Compound, Symmetry, Case, Functional, Remark, Result
amorphous HfO2 bearing 6.7 OH groups per square nanometer, -, "C atom (in a molecule with no bond to the surface; bonded to 3 H and S) of intact adsorbed MeSO3H, coverage 0.84 per nm²", HSE06 ΔSCF on r²SCAN+rVV10 geometries, "not checked against measurements; one small patch, and a learned potential made the glass; at best metastable, as a reacted form is lower", core-level C 1s binding-energy shift (relative to C bonded to 3 H and S in gaseous MeSO3H) -1.80 eV
"Zr(NMe2)4 adsorbed on GaN(0001), with OH on three in four of the top Ga atoms and H2O on the rest", -, "coverage 0.95 per nm², reacted: ZrC8H26N4 (with H2 from the surface, on O)", rev-vdW-DF2//r²SCAN+rVV10, "not checked against measurements; the slab has an unscreened polarization field; the surface is metastable, as it has a lower form; other products may be lower", reactive adsorption energy from the gas (negative if exothermic) -2.78 eV
"(Sr, Hf) co-substituted perovskite CaTiO3 (1 Sr on Ca sites and 1 Hf on Ti sites per 8 formula units)", -, "one quasi-random cell, stress-free, space group P1", r²SCAN+rVV10, not checked against measurements, mean bond length of Ca 2.477 Å; shortest bond of Ca 2.305 Å; effective coordination number of Ca 7.6; largest displacement of Ca from its ideal site 0.30 Å; mean bond length of Sr 2.603 Å; shortest bond of Sr 2.419 Å
shorted FeCAP made of (001)-oriented Pca21 Hf0.5Zr0.5O2 and W(110) electrodes, -, "8 cation planes thick, ordered alloy, bcc W strained to fit the film, single domain, polarization counted from cubic fluorite, with Si in place of all the outermost cations at its top interface, polarized away from the top interface", TASK on r²SCAN+rVV10 geometries, not checked against measurements; an interface reacted, shift of the top interface's electron barrier from the stoichiometric interface's 0.30 eV
the reaction MoOCl4* → MoOCl3* + Cl* on Si-terminated tetragonal MoSi2(112) precovered with 3.2 N(CH3)2 per nm², -, 1.24 nm² cell, harmonic transition-state theory on optB88-vdW//rev-vdW-DF2, "the same calculation in rev-vdW-DF2 missed its lab check on clean surfaces' barriers; the barrier may be too high, as the path starts above the reactants' lowest state; the surface itself rearranges; may be too fast, as any rise to the separated fragments isn't counted", "log10 of the forward rate constant in s⁻¹ (200 °C) 7.7; log10 of the forward rate constant in s⁻¹ (300 °C) 8.3; log10 of the forward rate constant in s⁻¹ (400 °C) 8.8; log10 of the reaction probability per collision from the gas (300 °C, if the layer doesn't block it) 0.0"
carbon, Fd-3m, "monovacancy adjacent to a monovacancy (Va_C–Va_C), net spin 0 μB at charge +2 and 1 μB at charge +1", HISS, -, mass-weighted displacement ΔQ between the charge states (+2/+1) 0.42 amu^½ Å; largest displacement of an atom between the charge states (+2/+1) 0.04 Å
hydroxylated m-ZrO2(-111) surface bearing 2.3 terminal and 2.3 bridging OH plus 2.3 H2O per nm², -, "reaction O-H* + InMe3 → O-InMe2* + CH4 (first ligand exchange), 1.33 nm² cell", r²SCAN+rVV10, -, length of the new In-O bond in the product 2.14 Å
CH3 on RuAl(100) with Al termination and an Cl precoverage of 5.6 per nm², -, 1.07 nm² cell, optB88-vdW//rev-vdW-DF2, the same calculation in rev-vdW-DF2 missed its lab check on clean surfaces; the search may have missed a lower arrangement of the layer, adsorption energy (negative if bound) -2.16 eV; change in adsorption energy from the clean surface (positive if weaker) 0.22 eV
excess W atom dissolved in fluorosilicate glass (SiOF) at 7% F, -, "charge +2, mean over cells' lowest sites", r²SCAN, the glass is a bond-switching model, Bader charge of W 1.49 e; net spin moment 4 μB
polar o-phase (Pca21) Hf0.5Zr0.5O2(001) with RuAl(110) top and bottom contacts shorted together, -, "8 cation planes thick, ordered alloy, CsCl-type RuAl strained to fit the film, abrupt single-domain model, polarization counted from cubic fluorite, with 1 O added for each outermost cation at its top interface", r²SCAN+rVV10, not checked against measurements; an electrode reconstructed, difference between the polarities in the two interfaces' mean electron barrier (polarized up minus down) -0.15 eV; energy difference between the polarities (polarized up minus down) -0.29 J/m²; voltage on the top electrode that makes both polarities equally stable (to first order) 0.26 V
amorphous In-Ga-O with In:Ga = 1:1, -, "O atom (bonded to 3 Ga; 3.34 Å from the defect) at an O vacancy (charge 0; the missing O was bonded to 1 In and 2 Ga; nearest metals In at 1.3 Å, Ga at 1.6 Å, In at 3.5 Å, Ga at 3.5 Å and Ga at 3.5 Å)", r²SCAN, such values missed their lab check; a learned potential made the glass; includes a lasting rearrangement of the glass, quadrupole coupling C_Q of ¹⁷O 5.03 MHz; field-gradient asymmetry η 0.48
"4H-SiC(0001), with one OH on each top Si atom", -, "Al atom (bonded to O and 2 C, and to O of the surface) of intact adsorbed AlMe2(OiPr), coverage 1.02 per nm²", HSE06 ΔSCF on r²SCAN+rVV10 geometries, "its lab check passed, but had no case like this; an idealized termination; its calibration, in a metal, may not carry over", "core-level Al 2p3/2 binding energy (from the vacuum level of the adsorbate-free surface, calibrated to one measured line) 77.87 eV"
amorphous In-Ga-O with In:Ga = 1:2, -, "O atom (bonded to 3 Ga; 3.84 Å from the defect) at an O vacancy holding two H (charge +2; as one H on metal and a hydroxyl; the missing O was bonded to 2 Ga; nearest metals Ga at 1.8 Å, Ga at 2.0 Å, Ga at 2.7 Å, In at 3.3 Å and In at 3.5 Å)", LAK on r²SCAN geometries, such values missed their lab check; a learned potential made the glass, quadrupole coupling C_Q of ¹⁷O 4.53 MHz
Ru(0001)-(2×2) with 0.25 ML of O in hcp sites, -, "surface Ru atom (bonded to 9 Ru, and to O and C of the adsorbate; 1.2 Å below the adsorbate-free surface's top heavy atom; one of 3 alike) beside intact adsorbed Cr(CO)6, coverage 0.99 per nm²", PBEsol ΔSCF on r²SCAN+rVV10 geometries, "its lab check passed, but had no case like this; at best metastable, as a reacted form is lower", "core-level Ru 3d5/2 binding energy (from the Fermi level, calibrated to one measured line) 279.86 eV; core-level Ru 3d5/2 binding-energy shift (relative to the substrate's own line) -0.13 eV"
amorphous Si2N2O, -, "reaction Si-N + HCl → Si-Cl + H-N of one molecule with one Si-N bond, at one 1.72 Å bond picked for a low transition state, with the attacked Si bonded to 1 O and 3 N, and the leaving N to 3 Si at angles of 87° and 122° to the bond, at the transition state", r²SCAN+rVV10, a learned potential made the glass; the highest of 2 saddles; the attacked bond doesn't fully break, imaginary wavenumber with the rest of the glass held still 614 cm-1; distance from the attacked Si to the leaving N 1.76 Å; distance from the attacked Si to the molecule's Cl 3.20 Å; distance from the molecule's Cl to the transferred H 1.53 Å; distance from the leaving N to the transferred H 1.35 Å
the reaction CH3CH2OH* + Cl* → CH3CH2O* + HCl* on Ir(111) precovered with 7.8 Cl per nm², -, 1.03 nm² cell, RPBE//rev-vdW-DF2, "the barrier may be too high, as the path starts above the reactants' lowest state; the layer rearranges into a higher form than its reference, and a lower one may exist; the search may have missed a lower arrangement of the layer; it binds differently on the clean surface", "energy of the transition state less that on the clean surface, both relative to the gas 1.74 eV"
gaseous HfCl2(NMe2)2, -, name: dichlorobis(dimethylamido)hafnium, G0W0@ωB97X-D3(BJ)//ωB97X-D3(BJ), not checked against measurements, "binding energy of occupied level 7 (counted from the highest, with levels of like energy grouped) 12.0 eV; binding energy of occupied level 8 (counted from the highest, with levels of like energy grouped) 12.3 eV; binding energy of occupied level 9 (counted from the highest, with levels of like energy grouped) 12.7 eV; binding energy of occupied level 10 (counted from the highest, with levels of like energy grouped) 13.5 eV; binding energy of occupied level 11 (counted from the highest, with levels of like energy grouped) 14.2 eV; binding energy of occupied level 12 (counted from the highest, with levels of like energy grouped) 15.5 eV"
amorphous In-Ga oxide (In:Ga = 1:5), -, "O atom (neighbours Ga at 1.86 Å (which has 4 O), Ga at 1.87 Å (4 O), Ga at 1.94 Å (5 O)), defect-free, quenched sample 3, 1 eV broadening, energy scale calibrated to ZnO's measured peak", r²SCAN with half a core hole, such values missed their lab check; a learned potential made the glass, onset of the O K-edge absorption (where the cross-section reaches 0.25 Mb) 532.92 eV; centroid of the O K-edge absorption (over 528 to 548 eV) 539.23 eV; peak energy of the O K-edge absorption (1st of 3 peaks) 536.4 eV; peak energy of the O K-edge absorption (2nd of 3 peaks) 538.3 eV; peak energy of the O K-edge absorption (3rd of 3 peaks) 543.8 eV
cubic SrTiO3 (Pm-3m) containing 2.1×10²¹ cm⁻³ substitutional Si on Ti sites (12.5% site fraction), -, "periodic array of neutral dopants, at the undoped r2SCAN lattice, no spin-orbit coupling", TASK on r²SCAN geometries, not checked against measurements, shift on doping of the lowest level into which the valence band edge splits 0.001 eV; spectral weight of the lowest level into which the valence band edge splits 27 %; shift on doping of the second-lowest level into which the valence band edge splits 0.171 eV; spectral weight of the second-lowest level into which the valence band edge splits 72 %
the aqueous oxidation of the Si-H bond of Si(SiH3)3-H (a cluster model of silicon) by H2O2, -, "4 further explicit waters, etchant at 1 mol/L, multistep oxidation", PBE0-D3(BJ)/SMD//B3LYP-D4, this method missed its lab check; the change with temperature is unreliable, "log10 of the Eyring rate per bond in s⁻¹ (80 °C, 1 mol/L of etchant) -8.0"
amorphous Ga-Zn-O with Ga:Zn = 2:1, -, "Ga atom (bonded to 4 O; 3.84 Å from the defect) at interstitial H (charge +1; as a hydroxyl; nearest metals Zn at 2.3 Å, Ga at 2.4 Å, Zn at 2.8 Å, Ga at 3.0 Å and Ga at 3.1 Å)", r²SCAN, "not checked against measurements; a learned potential made the glass; without the cell's charged background, about 0.2 eV higher per unit of positive charge; with the core hole its sign may differ", initial-state Ga 1s binding-energy shift (relative to its element's mean in the defect-free film) 0.29 eV; initial-state Ga 1s binding-energy shift (relative to the same atom without the defect) 0.01 eV
amorphous In-Zn-O with In:Zn = 1:5, -, "Zn atom (bonded to 4 O; 2.67 Å from the defect) at an O vacancy holding one H (charge +1; as H on metal; the missing O was bonded to 4 Zn; nearest metals Zn at 1.9 Å, Zn at 2.0 Å, Zn at 2.2 Å, Zn at 2.3 Å and Zn at 2.7 Å)", HSE06 on r²SCAN geometries, such values missed their lab check; a learned potential made the glass, quadrupole coupling C_Q of ⁶⁷Zn 11.0 MHz
La5Cu4As4O4Cl2, I4/mmm, r2SCAN structure, r²SCAN, -, "product ρλ of resistivity and mean free path (constant mean free path, along a) 38.5 ×10⁻¹⁶ Ω m²; product ρλ of resistivity and mean free path (constant mean free path, along c) 1.88e+06 ×10⁻¹⁶ Ω m²; product ρλ of resistivity and mean free path (constant mean free path, from the conductivity's mean over directions) 57.7 ×10⁻¹⁶ Ω m²"
"La2O3(0001) (hexagonal, hydroxylated, 10.0 OH/nm²)", -, "surface O atom (bonded to 3 La, and to W of the adsorbate; 0.7 Å below the adsorbate-free surface's top heavy atom) beside the adsorbed product of the step O-H* + WF6 → O-WF5* + HF, coverage 0.83 per nm²", r²SCAN ΔSCF on r²SCAN+rVV10 geometries, "its lab check passed, but had no case like this; one of several forms of this termination; the surface is metastable, as it has a lower form; the product may have lower forms; a little less sure, as it converged slowly", "core-level O 1s binding energy (from the vacuum level of the adsorbate-free surface, calibrated to one measured line) 533.96 eV"
amorphous In2O3, -, "108 O atoms, defect-free, quenched sample 7", r²SCAN, not checked against measurements; a learned potential made the glass, standard deviation over atoms of the initial-state O 1s shift 0.31 eV; lowest initial-state O 1s binding-energy shift (relative to their mean) -0.78 eV; highest initial-state O 1s binding-energy shift (relative to their mean) 0.82 eV
amorphous In-Ga-Zn oxide (In:Ga:Zn = 5:1:3), -, "Ga atom (bonded to 4 O; to 5 O without the defect; 2.32 Å from the defect) at an O vacancy holding two H (charge +2; as one H on metal and a hydroxyl; the missing O was bonded to 2 In, 1 Ga and 1 Zn; nearest metals In at 2.2 Å, Zn at 2.2 Å, In at 2.3 Å, Ga at 2.3 Å and In at 3.4 Å)", r²SCAN, such values missed their lab check; a learned potential made the glass, quadrupole coupling C_Q of ⁷¹Ga 32.3 MHz; field-gradient asymmetry η 0.22
bare β-Si3N4(0001), -, "Si atom (bonded to 2 H and 2 I) of intact adsorbed SiH2I2, coverage 0.67 per nm²", r²SCAN ΔSCF on r²SCAN+rVV10 geometries, "not checked against measurements; the surface is metastable, as it has a lower form; at best metastable, as a reacted form is lower", core-level Si 2p3/2 binding-energy shift (relative to Si bonded to 2 H and 2 I in gaseous SiH2I2) -0.18 eV; initial-state part of the Si 2p3/2 shift (relative to Si bonded to 2 H and 2 I in gaseous SiH2I2) 1.34 eV; final-state (screening) part of the Si 2p3/2 shift (relative to Si bonded to 2 H and 2 I in gaseous SiH2I2) -1.52 eV
OH-terminated α-cristobalite SiO2(101) with 4.9 OH nm⁻² as single silanols, -, "reaction O-H* + SiH3Me → O-SiH2Me* + H2 (first ligand exchange), 1.63 nm² cell", rev-vdW-DF2//r²SCAN+rVV10, not checked against measurements, "adsorption energy before reaction (negative if bound) -0.30 eV; reaction energy (from the separated reactants to the separated products) -0.89 eV; reaction energy (from the separated reactants to the separated products, at the best site found) -1.06 eV; reaction energy (from the separated reactants to the adsorbed products, before desorption) -0.94 eV; desorption energy of the gaseous product 0.05 eV"
bare In0.5Ga0.5As(110) surface, -, "S atom (bonded to H and C, and to Ga of the surface) of intact adsorbed EtSH, coverage 0.69 per nm²", r²SCAN ΔSCF on r²SCAN+rVV10 geometries, not checked against measurements; the alloy is an ordered stand-in, core-level S 2p3/2 binding-energy shift (relative to S bonded to H and C in gaseous EtSH) -0.70 eV; initial-state part of the S 2p3/2 shift (relative to S bonded to H and C in gaseous EtSH) 1.82 eV; final-state (screening) part of the S 2p3/2 shift (relative to S bonded to H and C in gaseous EtSH) -2.52 eV
alpha-Al2O3, R-3c, "Ni on Al's site, charge -2, spin 1/2, about C1 symmetry, nucleus: O with 3 Al at 1.77 to 1.87 Å and 1 Ni at 2.00 Å, 2.0 Å from the atom with the most spin", r²SCAN on HSE06 geometries, -, quadrupole coupling eQVzz/h of ¹⁷O 2.09 MHz; net spin on the atom (in its Voronoi cell) 0.005 electrons
F diffusion along the coincidence interface of Rh(111) with N-terminated wurtzite AlN(000-1), -, "matched at 4:3 surface cells, rotated by 30°, AlN strained by -0.1% and -0.1%", RPBE, the same calculation in r2SCAN missed its lab check; an idealized interface, energy of the substitutional F above the most stable state of F there 0.40 eV; energy of the pair of substitutional F and a vacancy on Rh sites above the most stable state of F there 0.00 eV
"hydroxylated anatase TiO2(001), with 4.7 terminal OH per nm²", -, "reaction OH* + NH3 → NH2* + H2O (surface group's replacement), 1.28 nm² cell", r²SCAN+rVV10, not checked against measurements, "adsorption energy before reaction (negative if bound) -0.86 eV; reaction energy (from the separated reactants to the separated products) 0.80 eV; reaction energy (from the separated reactants to the adsorbed products, before desorption) 0.15 eV; desorption energy of the gaseous product 0.64 eV"